## AlSc (Pm$\bar{3}$m), O trapped at a vacancy of Al, O coordinated by 1 Al and 4 Sc, vacancy formation energy included, O referenced to O$_{2}$ gas and removed Al to elemental Al
PBEsol on rescaled r2SCAN geometries results
remark: not checked against measurements
solution energy E$_{sol}$ excluding zero-point energy: -3.80 eV
solution energy including r2SCAN zero-point energy: -3.77 eV

## Mo (Im-3m), B trapped at a vacancy, B next to 13 Mo, including the vacancy's formation, B taken from α-rhombohedral B
r2SCAN+rVV10 on rescaled r2SCAN geometries results
remark: not checked against measurements
solution energy E$_{sol}$ excluding zero-point energy: 2.14 eV

## a-C:H with 36 at.% H (modeled as C$_{96}$H$_{54}$), one HCl molecule, min.-energy site, 1 cell, d(center–nearest atom) = 2.66 Å in pristine glass, min. contact d(H···C) = 1.99 Å
PBE0-D3(BJ) on r2SCAN+rVV10 geometries results
remark: not checked against measurements; the glass is a bond-switching model; for the intact gas, which may also react with the glass
insertion energy (from the gas phase, negative when bound): -0.57 eV

## RuSi (Pm-3m), interstitial F, most stable site, F next to 1 Si, host Si displaced off the lattice sites, F taken from HF with release of H2
r2SCAN+rVV10 on rescaled r2SCAN geometries results
remark: not checked against measurements
solution energy E$_{sol}$ excluding zero-point energy: 5.15 eV
solution energy including r2SCAN zero-point energy: 5.12 eV

## palladium (Fm$\bar{3}$m), point defect S$_{i}$, most favorable position, S 6-fold coordinated by Pd, with respect to S in gaseous S$_{2}$
r²SCAN results
remark: not checked against measurements; run without spin, though r2SCAN would give the crystal moments
solution energy E$_{sol}$ excluding zero-point energy: -0.48 eV
solution energy E$_{sol}$ including zero-point energy: -0.43 eV

## pentatitanium trisilicide (P6$_{3}$/mcm), point defect Li$_{i}$
optB86b-vdW on r2SCAN geometries results
remark: not checked against measurements
Li defect formation energy (reference: elemental bulk Li): 1.84 eV

## one Ca interstitial in FSG (SiOF) with 7% F, charge state +2, E$_{F}$ at midgap, averaged over the lowest-energy site of each cell
DD-PBE0 on r2SCAN geometries results
remark: not checked against measurements; the glass is a bond-switching model
solution energy relative to an isolated Ca atom: -4.99 eV

## Si$_{28}$B$_{6}$P$_{4}$O$_{75}$ model of BPSG with three B and two P for every 14 Si, one He atom, min.-energy site, 1 cell, d(center–nearest atom) = 3.15 Å in pristine glass, min. contact d(He···O) = 3.16 Å
r2SCAN on r2SCAN+rVV10 geometries results
remark: not checked against measurements; the glass is a bond-switching model
insertion energy (from the gas phase, negative when bound): -0.01 eV

## Rh_i in amorphous HfSiO$_{4}$, charge state +1, E$_{F}$ at midgap, averaged over the lowest-energy site of each cell
r²SCAN results
remark: not checked against measurements; a learned potential made the glass
formation energy in the Rh-rich limit (bulk Rh reference): 2.28 eV
solution energy relative to an isolated Rh atom: -3.12 eV

## hafnium (P6$_{3}$/mmc), O trapped at a vacancy, O coordinated by 5 Hf, vacancy formation energy included, O from H$_{2}$O releasing H$_{2}$
r²SCAN results
remark: not checked against measurements; a site further from the vacancy may bind it more
solution energy E$_{sol}$ excluding zero-point energy: -1.04 eV
solution energy E$_{sol}$ including zero-point energy: -1.27 eV

## copper dialuminide (I4/mcm), He trapped at a vacancy of Al, He next to 9 Al and 4 Cu, including the vacancy's formation, He taken from He gas, removed Al referred to the pure element
r2SCAN+rVV10 on rescaled r2SCAN geometries results
remark: not checked against measurements
solution energy E$_{sol}$ excluding zero-point energy: 2.30 eV
solution energy including r2SCAN zero-point energy: 2.36 eV

## Ta$_{4}$N$_{5}$ (I4/m), point defect Al$_{Ta}$, rich limits from the elemental reference phases or the onset of spontaneous vacancy formation, neglecting secondary compound phases
r²SCAN results
remark: not checked against measurements
dissolution energy of Al from bulk Al (Ta-rich): 0.25 eV
dissolution energy of Al from bulk Al (N-rich): -1.70 eV

## amorphous InGaZnO4, one H2O molecule, at one cell's lowest site, centred 2.09 Å from the nearest atom of the undisturbed glass, closest contact H to O 1.45 Å
PBE0-D3(BJ) on r2SCAN+rVV10 geometries results
remark: not checked against measurements; a learned potential made the glass; for the intact gas, which may also react with the glass
insertion energy (from the gas phase, negative when bound): -0.73 eV

## interstitial Sn impurity in hydrogenated silicon nitride dielectric (amorphous SiN:H, [H] = 20 at.%), charge state +2, E$_{F}$ at midgap, averaged over the lowest-energy site of each cell
HSE06 on r2SCAN geometries results
remark: not checked against measurements; the glass is a bond-switching model; the guest binds to a flaw of the glass in some cells
solution energy relative to an isolated Sn atom: -0.43 eV

## an extra Zn atom in organosilicate glass (SiCOH) with one methyl group to each Si, charge +1, Fermi level at mid-gap, mean over cells' lowest sites
r2SCAN+rVV10 on r2SCAN geometries results
remark: not checked against measurements; the glass is a bond-switching model
formation energy in the Zn-rich limit (bulk Zn reference): 2.51 eV
solution energy relative to an isolated Zn atom: 0.82 eV

## molybdenum phosphide (P$\bar{6}$m2), point defect H$_{i}$, most favorable position, H 3-fold coordinated by Mo, with respect to H in gaseous H$_{2}$
RPBE on rescaled r2SCAN geometries results
remark: not checked against measurements
solution energy E$_{sol}$ excluding zero-point energy: 0.67 eV
solution energy including r2SCAN zero-point energy: 0.75 eV

## amorphous SiOCN with 11% H (modelled as Si40O40N18C10H14), one NO molecule, at one cell's lowest site, centred 3.13 Å from the nearest atom of the undisturbed glass, closest contact N to H 2.80 Å
r2SCAN on r2SCAN+rVV10 geometries results
remark: not checked against measurements; the glass is a bond-switching model; the search can miss sites where the gas takes an electron or reacts
insertion energy (from the gas phase, negative when bound): -0.17 eV

## niobium carbide (Fm$\bar{3}$m), H trapped at a vacancy of Nb, hydrogen absorbed from gaseous H$_{2}$ at a site bordered by 1 C, counting the cost of creating the vacancy by moving one Nb to its elemental phase
r2SCAN+rVV10 on rescaled r2SCAN geometries results
remark: not checked against measurements; the defect's cell may have distorted, which slightly raises its energy
solution energy E$_{sol}$ excluding zero-point energy: 4.71 eV
solution energy including r2SCAN zero-point energy: 4.82 eV

## cobalt disilicide (Fm$\bar{3}$m), point defect Ta$_{Si}$, rich limits from the elemental reference phases or the onset of spontaneous vacancy formation, neglecting secondary compound phases
RPBE on r2SCAN geometries results
remark: not checked against measurements
dissolution energy of Ta from bulk Ta (Co-rich): -0.15 eV
dissolution energy of Ta from bulk Ta (Si-rich): 0.47 eV

## dititanium nitride (P4$_{2}$/mnm), point defect Al$_{i}$
optB86b-vdW on r2SCAN geometries results
remark: not checked against measurements
Al defect formation energy (reference: elemental bulk Al): 4.36 eV

## extra Ga atom in ordinary-density amorphous SiO$_{2}$ built by bond switching, charge state +3, E$_{F}$ at midgap, averaged over the lowest-energy site of each cell
DD-PBE0 on r2SCAN geometries results
remark: not checked against measurements; the glass is a bond-switching model
solution energy relative to an isolated Ga atom: 2.40 eV

## interstitial Cu impurity in hydrogenated silicon nitride dielectric (amorphous SiN:H, [H] = 20 at.%), charge state +1, E$_{F}$ at midgap, averaged over the lowest-energy site of each cell
HSE06 on r2SCAN geometries results
remark: not checked against measurements; the glass is a bond-switching model; the glass settled further in some cells; the guest binds to a flaw of the glass in some cells
solution energy relative to an isolated Cu atom: -1.94 eV

## an extra Sb atom in amorphous Al2O3, charge +3, Fermi level at mid-gap, mean over cells' lowest sites
PBEsol on r2SCAN geometries results
remark: not checked against measurements; a learned potential made the glass
formation energy in the Sb-rich limit (bulk Sb reference): 3.12 eV
solution energy relative to an isolated Sb atom: 0.02 eV

## IrSi (Pnma), C trapped at a vacancy of Ir, C next to 3 Si and 1 Ir, including the vacancy's formation, C taken from CH4 with release of H2, removed Ir referred to the pure element
r²SCAN results
remark: not checked against measurements
solution energy E$_{sol}$ excluding zero-point energy: 5.20 eV
solution energy E$_{sol}$ including zero-point energy: 4.65 eV

## AlMo$_{3}$ (Pm$\bar{3}$n), point defect O$_{i}$, lowest-energy site, O coordinated by 1 Al and 3 Mo, relative to gas-phase O$_{2}$
r²SCAN results
remark: not checked against measurements
solution energy E$_{sol}$ excluding zero-point energy: -0.06 eV
solution energy E$_{sol}$ including zero-point energy: 0.00 eV

## amorphous SiO$_{2}$ containing one OH for every six silicon atoms (simulated as Si$_{36}$O$_{75}$H$_{6}$), one CH4 molecule, min.-energy site, 1 cell, d(center–nearest atom) = 3.3 Å in pristine glass, min. contact d(H···O) = 2.73 Å
r2SCAN on r2SCAN+rVV10 geometries results
remark: not checked against measurements; the glass is a bond-switching model
insertion energy (from the gas phase, negative when bound): -0.12 eV

## H-free amorphous silicon oxycarbide with 9 at.% C (Si$_{42}$C$_{10}$O$_{64}$ model), one Kr atom, min.-energy site, 1 cell, d(center–nearest atom) = 3.57 Å in pristine glass, min. contact d(Kr···O) = 3.57 Å
rev-vdW-DF2 on r2SCAN+rVV10 geometries results
remark: not checked against measurements; the glass is a bond-switching model
insertion energy (from the gas phase, negative when bound): -0.32 eV

## Ga$_{2}$O$_{3}$ (amorphous), one He atom, min.-energy site, 1 cell, d(center–nearest atom) = 2.72 Å in pristine glass, min. contact d(He···O) = 2.76 Å
r2SCAN+rVV10 results
remark: not checked against measurements; a learned potential made the glass
insertion energy (from the gas phase, negative when bound): 0.00 eV
ZPE correction to E$_{sol}$: 0.03 eV

## Mn_i in amorphous SiO$_{2}$, charge state +1, E$_{F}$ at midgap, averaged over the lowest-energy site of each cell
r2SCAN+rVV10 on r2SCAN geometries results
remark: not checked against measurements; a learned potential made the glass
formation energy in the Mn-rich limit (bulk Mn reference): 1.83 eV
solution energy relative to an isolated Mn atom: -1.63 eV

## palladium silicide (P$\bar{6}$2m), point defect N$_{i}$, energetically favored site, nitrogen surrounded by 2 Si, supplied by NH$_{3}$ decomposition giving off H$_{2}$
r²SCAN results
remark: not checked against measurements
solution energy E$_{sol}$ excluding zero-point energy: 2.94 eV
solution energy E$_{sol}$ including zero-point energy: 2.49 eV

## TaC (Fm-3m), Pt on C's site
optB86b-vdW on r2SCAN geometries results
remark: not checked against measurements
heat of solution of platinum (references: bulk Pt, diamond-phase carbon): 4.08 eV

## rhodium aluminide (Pm$\bar{3}$m), F trapped at a vacancy of Al, F with 8 Rh and 6 Al neighbors, including Al vacancy formation, chemical potentials from gaseous F$_{2}$ for F and the pure element for Al
RPBE on rescaled r2SCAN geometries results
remark: not checked against measurements
solution energy E$_{sol}$ excluding zero-point energy: 1.43 eV
solution energy including r2SCAN zero-point energy: 1.42 eV